Computed values

| formula | space group | case | method | remark | magnetic moment [μB/atom] |
|---|---|---|---|---|---|
| BaTiMnBi2O | Pmmm | - | BEEF-vdW | doubtful | 0.52 |
| W3Pt6CoCu2 | Cmmm, No. 65 | - | HISS | - | 0.18 |
| HfRuCoSi | F-43m, No. 216 | - | DFT-PBEsol | - | 0.25 |
| Ti3Mg5 | Pmmm | on the lattice of Ti3In5 | LDA+SOC | - | 0.02 |
| Li2CrOCl5 | Cm, No. 8 | - | DFT-PBEsol | - | 0.11 |
| Pb2MnO3 | Immm, No. 71 | - | r²SCAN+rVV10 | not the ground state | 0.59 |
| Fe2In3 | P-3m1, No. 164 | - | DFT-HSE06 | - | 1.00 |
| TiSTe | P-6m2, No. 187 | - | DFT-r2SCAN | - | 0.02 |
| V4Se3S5 | Cm, No. 8 | - | rVV10 | - | 0.22 |
| CuZnHgBO4 | I-4, No. 82 | - | DFT-r2SCAN | - | 0.02 |
| Cu6SiO8 | F-43m | - | PBEsol+SOC | - | 0.34 |
| TiMnTe4 | P-3m1 | at 1 GPa | rev-vdW-DF2 | - | 0.45 |
| Cu2NiPt | P4/mmm, No. 123 | keeping the Cu2NiCo lattice | DFT-r2SCAN | - | 0.00 |
| FePt2Ni | P4/mmm, No. 123 | -1.5% strain applied along the [001] axis | DFT (LDA) | - | 1.14 |
| TaV2MoO6 | R3, No. 146 | pressurized to 2.5 GPa | r²SCAN+rVV10 | doubtful | 0.30 |
| FeNi5 | P2/m | - | r²SCAN+rVV10 | - | 1.10 |